When H transfer to the surface (Si2H6* → SiH3SiH2* + H*) on the Si-terminated (112) slab of tetragonal WSi2 with a preadsorbed Cl layer of 8.0 atoms nm⁻² (periodic surface cell of 1.24 square nanometres) is calculated with harmonic transition-state theory on optB88-vdW//rev-vdW-DF2 (remark: the same calculation in rev-vdW-DF2 missed its lab check on clean surfaces' barriers; the surface itself rearranges; the layer rearranges into a lower form than its reference; the layer rearranges into a higher form than its reference, and a lower one may exist; the layer has a lower arrangement that the search missed; the saddle has no imaginary mode on a rigid slab; may include a further rebuilding of the surface), the lg(k_rev/s⁻¹) at 300 °C, site-normalised, unit coverages is 9.8.
When boundary diffusion of the substitutional-Zn/Al-site-vacancy pair along the Σ3 (111) symmetric tilt boundary with [1-10] tilt axis in CsCl-type IrAl is calculated with PBEsol (remark: not checked against measurements), the E_seg relative to the same defect in bulk IrAl (negative = bound) is 1.96 eV.
When F diffusion along the Σ19 (116)[1-10] symmetric tilt grain boundary in bcc W is calculated with PBEsol (remark: the same calculation in r2SCAN missed its lab check), the substitutional F energy relative to the most stable F site there is 0.88 eV, the energy of the F_W–V_W pair relative to the most stable F state there is 0.84 eV and the ΔE(F_i) relative to the most stable F state there is 0.00 eV.
When a C atom (in a molecule with no bond to the surface; bonded to 3 H and N; C-N 1.44 Å; one of 8 alike) of intact adsorbed Ta(NMe2)5 on clean NiAl(110) slab (adsorbate coverage of 1.08 per nm²) is calculated with PBEsol ΔSCF on r²SCAN+rVV10 geometries (remark: not checked against measurements), the C 1s BE shift (adsorbate-free surface WF added, ref. C bonded to 3 H and N in PDMAT gas) is -1.10 eV.